Ga2S2Te in I41md, Se dopant on a Ga site, substituted fraction x = 1/12; r2SCAN; energy of substitution 3.41 eV
Cu2Rb2STe in Amm2, N dopant on a S site, substituted fraction x = 1/6; SOGGA (remark: doubtful: it includes the strain energy of another functional's geometry); energy of substitution 3.54 eV